Formula & Space group & Case & Theory & Remark & Result \\
\hline
LaCoSi2 & Cmcm & - & HSE06 & - & net spin moment 0.42 Bohr magnetons per atom \\
InGaS2 & Cm & - & LDA & - & volume per atom 20.6 Å^3/atom \\
Cs4TlBr5 & I4 & (001) biaxial strain, ε = +1% & DD-r2SCANH+SOC & - & calculated bandgap 6.10 eV \\
LaAg2Au2 & Immm & - & HSEsol & - & density of electronic states g(E) within roughly 0.4 eV on either side of the Fermi level 0.359 states/eV per atom; highest Γ-point phonon frequency of the simulation cell 195.7 1/cm \\
ordered Mg0.25Hg0.75S & P3m1 & - & vdW-DF-cx & without LO-TO splitting & maximum zone-center phonon frequency (no LO-TO splitting) 345 1/cm \\
ordered Ga0.75Al0.25P & R3m & uniaxially strained by -0.8% along [0001] & PBEsol & - & volume per atom 20.1 Å^3/atom \\
ordered Mg0.25Hg0.25Zn0.5Se & P3m1 & - & PBEsol & - & effective mass of electrons 0.06 m0 \\
CsLiSe & P-6m2 & - & TASK & - & calculated smallest direct gap 4.416 eV \\